Calculated properties

DFT-PBEsol gives a (11-20) slab of trigonal ScInAlN3 [P3m1, #156] (slab thickness = 7.8 Å) an average nearest-neighbor distance of 2.065 Å, a height difference between the highest and lowest nuclei in the film of 6.540 Å and a shortest interatomic distance d_min of 1.896 Å. DFT-PBEsol predicts that the (010) surface of HfZrO4 [Pmmn] (7.1 Å film) has an average nearest-neighbor distance of 2.006 Å, a height difference between the highest and lowest nuclei in the film of 5.671 Å and a shortest interatomic distance d_min of 1.975 Å.